Simulation summary

| crystal | case | theory | remark | result |
|---|---|---|---|---|
| alpha-quartz GeO₂ | phosphorus–vacancy defect pair (P_Ge–V_Ge), charge -3, atom: O with 1 P at 1.47 Å, 1.5 Å from the defect | PBEsol ΔSCF on r2SCAN geometries | such values missed their lab check | EB(O 1s) − EB(O 1s, perfect crystal) -2.79 eV |
| amorphous In-Zn oxide (In:Zn = 1:2) | O atom (neighbours Zn at 1.93 Å (which has 4 O), In at 2.06 Å (5 O), In at 2.14 Å (6 O); 3.21 Å from the defect) at an O vacancy holding one H (charge +1; as H on metal; the missing O was bonded to 3 Zn; nearest metals Zn at 1.7 Å, Zn at 1.8 Å, Zn at 2.7 Å, Zn at 2.9 Å and Zn at 3.2 Å) | HSE06 ΔSCF on r2SCAN geometries | not checked against measurements; a learned potential made the glass; without the cell's charged background, about 0.2 eV higher per unit of positive charge | ΔEB(O 1s) with respect to the pristine-film O average -0.91 eV |